Calculations on cubic KTaO3 (+5.4% shear deformation between [001] and [110]) with PBEsol yield an energy relative to the unstrained structure of 11.50 meV/atom and a stress in shear of 5.396 GPa.

Calculations on B3As2Sb (P3m1) (-1.5% biaxial strain in the (10-10) plane) with r2SCAN yield an energy relative to the unstrained structure of 7.141 meV/atom and a mean in-plane stress (negative in compression) of -5.091 GPa.

With r2SCAN, we obtain for Ag2CdSiSSe3 (Cm) (+1% biaxial strain in the (001) plane) an energy relative to the unstrained structure of 0.798 meV/atom and a mean in-plane stress (negative in compression) of 0.514 GPa.

Calculations on rhombohedral LaAlO3 (R-3c) (ε_biax = -3% in the (0001) plane) with PBEsol yield an energy relative to the unstrained structure of 28.25 meV/atom and a mean in-plane stress (negative in compression) of -14.65 GPa.

Calculations on Zn4S2SeTe (Pm) (+1.6% strain along the [100] axis, no transverse cell relaxation) with PBEsol yield an energy relative to the unstrained structure of 2.202 meV/atom and a uniaxial normal stress (compression negative) of 1.984 GPa.

Calculations on Zn2STe (R3m) (+3% biaxial strain parallel to (10-10), zero out-of-plane strain) with PBEsol yield an energy relative to the unstrained structure of 15.51 meV/atom and a mean in-plane stress (negative in compression) of 3.797 GPa.

With PBEsol, we obtain for InGaAl2N4 (I-42m) (+2.4% biaxial strain parallel to (001), zero out-of-plane strain) an energy relative to the unstrained structure of 15.37 meV/atom and a mean in-plane stress (negative in compression) of 8.711 GPa.

Calculations on CaWO4 (P2/c) (-1.6% biaxial strain in the (100) plane) with r2SCAN yield an energy relative to the unstrained structure of 3.813 meV/atom and a mean in-plane stress (negative in compression) of -3.059 GPa.